Calculated properties

Compound, Symmetry, Case, Theory, Remark, Result
gaseous WCl5(NH2), -, name: amidopentachlorotungsten, G0W0@ωB97X-D3(BJ)//ωB97X-D3(BJ), not checked against measurements, "binding energy of occupied level 7 (counted from the highest, with levels of like energy grouped) 13.2 eV; binding energy of occupied level 8 (counted from the highest, with levels of like energy grouped) 13.3 eV; binding energy of occupied level 9 (counted from the highest, with levels of like energy grouped) 14.0 eV; binding energy of occupied level 10 (counted from the highest, with levels of like energy grouped) 14.6 eV; binding energy of occupied level 11 (counted from the highest, with levels of like energy grouped) 15.2 eV; binding energy of occupied level 12 (counted from the highest, with levels of like energy grouped) 16.3 eV"
zircon-type hafnium silicate, -, "P-B pair (P_Si–B_Si), charge +1, spin 1/2, about Cs symmetry, nucleus: Si with 4 O at 1.62 to 1.63 Å, 3.22 Å from the atom with the most spin", DD-PBE0 on HSE06 geometries, the isotropic part lacks core polarization, isotropic ²⁹Si hyperfine coupling a 0.76 MHz; axial ²⁹Si hyperfine coupling b (A∥ = a + 2b) -0.37 MHz
amorphous ZrSiO4, -, "reaction Si-O + NH3 → Si-NH2 + H-O of one molecule with one Si-O bond, at one 1.67 Å bond picked for a low transition state, with the attacked Si bonded to 4 O, and the leaving O to 1 Si and 2 Zr at angles of 98° and 105° to the bond", r2SCAN on r2SCAN+rVV10 geometries, not checked against measurements; a learned potential made the glass; other bonds change too; the search is unsure in glasses with a metal, energy of the molecule beside the bond before it reacts (relative to the free gas and the empty glass) -0.80 eV
individual chromium adatom on the surface of monolayer 1T-HfS2, -, -, transition-state theory on r2SCAN+rVV10, this method missed its lab check on barriers; may depend on the cell and k-mesh, rate per path of hopping in the easiest direction (25 °C) 2100 s⁻¹; rate per path of hopping in the easiest direction (100 °C) 160000 s⁻¹; rate per path of hopping in the easiest direction (250 °C) 2.2e+07 s⁻¹; rate per path of hopping in the easiest direction (400 °C) 3.4e+08 s⁻¹
4H-silicon carbide, -, "substitutional Al impurity at the C site, 4H, hexagonal C site, q=+4, 1 unpaired e⁻, Al in a vacancy–interstitial-like position, 1·10²⁰ defects per cm³, free-carrier scattering neglected", r2SCAN + T-matrix and Boltzmann transport, "this method missed its lab check on dopants that give free carriers; the defect's scattering is probably a little low; leaves out scattering by the defect's spin or reorientation; rough, as its electronic state depends on the k-points", lattice thermal conductivity at 300 K (perpendicular to c) 132 W/(m K); lattice thermal conductivity at 300 K (along c) 118 W/(m K)
amorphous In-Ga oxide (In:Ga = 2:1), -, "Ga atom (bonded to 4 O; to 5 O without the defect; 2.42 Å from the defect) at an O vacancy (charge +2; the missing O was bonded to 3 In and 1 Ga; nearest metals In at 2.3 Å, Ga at 2.4 Å, In at 2.5 Å, In at 3.2 Å and Ga at 3.5 Å)", LAK on r2SCAN geometries, such values missed their lab check; a learned potential made the glass, quadrupole coupling C_Q of ⁷¹Ga 20.1 MHz
gaseous NiMe2(cod)⁻, -, "doublet, anion of: (1,5-cyclooctadiene)dimethylnickel", ωB97X-D3(BJ), -, "Hirshfeld charge on the Ni atom 0.14 e; Hirshfeld charge on each methyl ligand -0.39 e; Hirshfeld charge on the 1,5-cyclooctadiene ligand -0.37 e; Hirshfeld spin population on the Ni atom 1.04; Hirshfeld spin population on each methyl ligand 0.01; Hirshfeld spin population on the 1,5-cyclooctadiene ligand -0.07"
monoclinic zirconia, No. 14, "Ta-Sc pair (Ta_Zr–Sc_Zr), charge -1, spin 1/2, about C1 symmetry, nucleus: O with 3 Zr at 2.15 to 2.27 Å and 1 Ta at 2.16 Å, 2.16 Å from the atom with the most spin", r2SCAN on HSE06 geometries, -, quadrupole coupling eQVzz/h of ¹⁷O -1.21 MHz; net spin on the atom (in its Voronoi cell) 0.037 electrons
W(110)/amorphous HfO2/W(110) with an excess of 6.2 O atoms nm⁻², -, W atom (bonded to 3 O at 2.07 to 2.29 Å and 6 W at 2.71 to 3.31 Å; bonded to the added O; in the electrode's outer plane) at interstitial O (1.3 Å outside the electrode's outer plane) in a stack, LAK ΔSCF on r2SCAN geometries, "atoms' shifts narrowly missed their lab check; one small model of the interface; the stack has a lower, rebuilt form; includes a wider rearrangement of the stack", core-level W 4f binding-energy shift (relative to the same atom without the defect) 0.50 eV
α-Al2O3, R-3c, "La on Al's site next to Zr on Al's site, charge 0, spin 1/2, about C3 symmetry, nucleus: La with 9 O at 2.15 to 2.95 Å, part of the defect, 3.04 Å from the atom with the most spin", PBEsol on HSE06 geometries, hardly checked against measurements for such a metal; the isotropic part lacks core polarization, isotropic ¹³⁹La hyperfine coupling a 7.59 MHz; axial ¹³⁹La hyperfine coupling b (A∥ = a + 2b) 6.47 MHz
diamond cubic silicon, -, "C-Pt pair (C_i–Pt_Si), spin-polarized, total moment 0 μB at charge state 0 and 1 μB at charge state -1, not the lowest-energy structure but a metastable one at charge state 0", DFT-r2SCAN, "the same atoms are lower as another defect; a lower electronic state was found; the carrier changes its orbital on the way; other motions may carry the capture; such barriers missed their lab check, and real ones can be far lower", Marcus capture barrier (hole capture at charge -1) 0.01 eV
rutile germanium dioxide, No. 136, "substitutional Ir impurity at the Ge site, energetically preferred configuration in each charge state", DFT-HSE06, the supercell may bias an open shell's anisotropy; not checked against measurements, "lowest principal value of the elastic dipole (positive if it expands the crystal) (charge +1, Fermi level at the valence band top) 4.8 eV; middle principal value of the elastic dipole (positive if it expands the crystal) (charge +1, Fermi level at the valence band top) 6.0 eV; highest principal value of the elastic dipole (positive if it expands the crystal) (charge +1, Fermi level at the valence band top) 12.6 eV"
A-lanthanum oxide, -, "substitutional Ge impurity at the La site, spin-polarized, total moment 1 μB at charge state 0 and 0 μB at charge state -1, not the lowest-energy structure but a metastable one at charge state 0", HISS, one charge is never the lowest (negative U); such values missed their lab check, emission width at 0 K (electron capture at charge 0) 0.56 eV
polar orthorhombic (Pca21) ZrO2 with Y on 6.25% of the cation sites and W on 3.12% of the cation sites, -, "stress-free, single Zr29Y2WO64 special quasirandom structure, collective polarization reversal through the Pbcm intermediate with oxygen crossing the cation planes", DFT-PBEsol, not checked against measurements, "switching barrier 133.9 meV per formula unit; energy of the reversed state relative to the start, with the dopants left in place 0.5 meV per formula unit; spontaneous polarization (half the charge switched along c) 66.7 μC/cm²"
amorphous In-Ga oxide (In:Ga = 1:2), -, "Ga atom (with a share of the trapped electrons; neighbours O at 1.89, 1.92 and 2.04 Å; nearest metal Ga at 2.41 Å; 1.59 Å from the defect) at an O vacancy (charge 0; the missing O was bonded to 3 Ga; nearest metals Ga at 1.6 Å, Ga at 2.0 Å, Ga at 2.1 Å, In at 3.3 Å and Ga at 3.4 Å)", HSE06 on r2SCAN geometries, such values missed their lab check; a learned potential made the glass; includes a lasting rearrangement of the glass, quadrupole coupling C_Q of ⁷¹Ga -29.8 MHz; field-gradient asymmetry η 0.61
gaseous S(OiPr)2, -, name: diisopropoxosulfur, G0W0@ωB97X-D3(BJ)//ωB97X-D3(BJ), not checked against measurements, "binding energy of occupied level 17 (counted from the highest, with levels of like energy grouped) 21.4 eV; binding energy of occupied level 18 (counted from the highest, with levels of like energy grouped) 22.6 eV; binding energy of occupied level 19 (counted from the highest, with levels of like energy grouped) 24.9 eV; binding energy of occupied level 20 (counted from the highest, with levels of like energy grouped) 25.3 eV; binding energy of occupied level 21 (counted from the highest, with levels of like energy grouped) 31.3 eV; binding energy of occupied level 22 (counted from the highest, with levels of like energy grouped) 32.4 eV"
C-covered Ir(100) surface (atomic C adlayer), -, 1.19 nm² surface supercell, RPBE//rev-vdW-DF2, the surface itself rearranges, "mean formation energy per adsorbate (10.1 per nm², against CH4(g) and H2(g)) 1.82 eV; mean formation energy per adsorbate (15.1 per nm², against CH4(g) and H2(g)) 2.24 eV"
"CH3NCH2/Mo3Si(110) (Si-terminated, Si precoverage 14.8 nm⁻²)", -, 1.35 nm² surface supercell, r2SCAN+rVV10//rev-vdW-DF2, the same calculation in rev-vdW-DF2 missed its lab check on clean surfaces; the surface itself rearranges; the layer has a lower arrangement that the search missed, adsorption energy (negative if bound) -2.00 eV; change in adsorption energy from the clean surface (positive if weaker) -0.26 eV
Al diffusion along the coincidence interface of Cu(111) with Ta-terminated trigonal Ta2N(0001), -, "13:9 heterointerface supercell, azimuthal angle 13.9°, misfit strain of -1.2% and -1.2% accommodated in Ta2N", RPBE, the same calculation in r2SCAN missed its lab check; an idealized interface, migration barrier of the pair of substitutional Al and a vacancy on Cu sites (along [-101]) 1.03 eV; migration barrier of the pair of substitutional Al and a vacancy on Cu sites (along [1-21]) 1.03 eV
β-Si3N4(0001) with NH2 and NH coverages of 6.0 and 6.0 nm⁻², -, "band of the Si-H stretch of SiH bonded to two Cl and N (one mode per cell) at the reacting site after the step N-H* + SiHCl3 → N-SiHCl2* + HCl, 1.5 nm² supercell", DFT-PBEsol, such values missed their lab check in r2SCAN+rVV10; the product may have lower forms, harmonic wavenumber 2186 cm-1
the reaction CH2CCH2* → CH2CCH* + H* on Hf/N-terminated HfN(100), -, -, harmonic transition-state theory on optB88-vdW//rev-vdW-DF2, the same calculation in rev-vdW-DF2 missed its lab check on barriers, "log10 of the forward rate constant in s⁻¹ (200 °C) 2.8; log10 of the forward rate constant in s⁻¹ (300 °C) 4.7; log10 of the forward rate constant in s⁻¹ (400 °C) 6.0; log10 of the backward rate constant in s⁻¹ (300 °C, per site at unit coverages) 3.8; log10 of the reaction probability per collision from the gas (300 °C) 0.0"
oxygen vacancy with an added hydrogen atom near the interface of HfO2 deposited on GaN(0001), -, 0.8 Å from the Ga-face GaN (0001) interface (interface 1) into the amorphous HfO2, DFT-HSE06, one site in one model; includes a wider rearrangement of the stack; not checked against measurements, binding energy (positive if bound) relative to a free H atom (charge +1 before and after) 3.55 eV; binding energy (positive if bound) relative to a free H atom (charge 0 before and after) 1.05 eV; binding energy (positive if bound) relative to a free H atom (charge -1 before and after) 2.76 eV; binding energy (positive if bound) relative to a free H atom (Fermi level at the CBM of GaN) 2.35 eV
platinum dialuminide, No. 225, "free-standing 1.05 nm diameter [110] nanowire, longitudinal transport at 300 K, one 21-atom Al14Pt7 unit per period", PBEsol + non-self-consistent spin-orbit coupling on rescaled r2SCAN geometries, not checked against measurements; partly reconstructed from the ideal cut, ballistic conductance 6.10 G₀; ballistic conductance per cross-sectional area 0.550 ×10¹⁵ S/m²; ratio to the bulk's ballistic conductance per area 0.642; ratio to the bulk's conductivity (at the same constant relaxation time) 0.507
one CH4 molecule on free-standing monolayer 1H-MoS2 with a hole of one ring (three Mo and three S columns), -, -, RPBE-D3(0) on r2SCAN+rVV10 geometries, r2SCAN+rVV10 missed its lab check on the few such cases measured; the empty sheet may be in a higher spin state; the well may be in a higher spin state; the molecule can also react with the sheet, "adsorption energy (in its physisorption well, negative if bound) -0.330 eV"
isolated Ag adatom on Ta(100), -, -, DFT-PBEsol, the same calculation in r2SCAN+rVV10 missed its lab check on barriers, hopping diffusion barrier in the easiest direction 0.555 eV
gold, No. 225, "La diffusion by exchange with a vacancy, replacing gold, with a gold-site vacancy as its partner", DFT-r2SCAN, not checked against measurements, migration barrier (in all three dimensions) 0.38 eV; top of the highest hop in which the guest moves (above the lowest guest-vacancy pair) 0.14 eV; solute-vacancy binding energy (positive if they attract) 0.40 eV
amorphous In-Ga-Zn-O (In:Ga:Zn = 1:2:1), -, "O atom (bonded to 1 Ga and 2 Zn; 1.81 Å from the defect) at interstitial H (charge +1; as a hydroxyl; nearest metals Zn at 2.4 Å, Ga at 2.5 Å, In at 2.7 Å, Zn at 2.8 Å and Zn at 2.9 Å)", HSE06 on r2SCAN geometries, "such values missed their lab check; a learned potential made the glass; the sign means little, as η is near 1", quadrupole coupling C_Q of ¹⁷O 2.88 MHz
amorphous In-Ga-Zn oxide (In:Ga:Zn = 1:1:4), -, "Zn atom (bonded to 4 O; 2.43 Å from the defect) at an O vacancy with one H 3.8 Å away (charge -1; as H on metal; the missing O was bonded to 1 In, 1 Ga and 2 Zn; the metals nearest to the vacant site are Zn at 1.6 Å, In at 1.6 Å, Zn at 2.1 Å, Zn at 2.4 Å and Ga at 2.9 Å)", DFT-r2SCAN, "not checked against measurements; a learned potential made the glass; it may ionize in a larger cell; metals trap two of the electrons, and in HSE06 such forms are almost never as stable as charge +1; without the cell's charged background, about 0.2 eV higher per unit of positive charge; with the core hole its sign may differ", initial-state Zn 1s binding-energy shift (relative to its element's mean in the defect-free film) 0.38 eV; initial-state Zn 1s binding-energy shift (relative to the same atom without the defect) 0.24 eV
ordered ZnSe0.25S0.75, No. 215, "substitutional Li impurity at the Zn site, ordered alloy, elemental reference states for all atomic chemical potentials", rev-vdW-DF2 with HSE06 band edges, not checked against measurements, formation energy with Fermi level in mid gap -0.51 eV; most stable charge with Fermi level in mid gap -1 e
surface decomposition of SiF₂I₂* to SiFI₂* + F* on the Si termination of Mo₅Si₃(110), -, -, optB88-vdW//rev-vdW-DF2, "the same calculation in rev-vdW-DF2 missed its lab check; the path may rise further; only an estimate, as no saddle converged", activation barrier from the adsorbed reactant 0.08 eV; energy of the transition state relative to the gas-phase reactant -0.55 eV
wurtzite GaN with Li on 12.5% of the cation sites and Hf on 25% of the cation sites, -, "stress-free, one quasi-random Ga30Hf12Li6N48 cell, uniform polarization reversal through the layered hexagonal structure", DFT (LDA), not checked against measurements, "switching barrier 134.4 meV per formula unit; energy of the reversed state relative to the start, with the dopants left in place -1.2 meV per formula unit; spontaneous polarization (half the charge switched along c) 111.6 μC/cm²"
gas-phase oxidative addition of N2H4 to MoI4 to form Mo(NH2)2I4, -, -, PW6B95-D3(BJ)//ωB97X-D3(BJ), the same calculation in ωB97M-V missed its lab check on transition metals' reaction enthalpies, reaction enthalpy at 298 K -51.0 kJ/mol